When ZrNiGe (space group No. 129) is calculated with r2SCAN meta-GGA, the unit cell dimension a is 3.841 Å, the c lattice constant is 6.418 Å, the calculated density is 7.804 g/cc, the nearest-neighbor distance averaged over all atoms is 2.556 Å, the shortest Ge–neighbor distance in the first coordination shell is 2.448 Å and the distance from Ge to its farthest first-shell neighbor is 2.828 Å.
We ran DFT-LDA on ReSTe (space group No. 186) and found that its E_form is -0.1 eV atom⁻¹.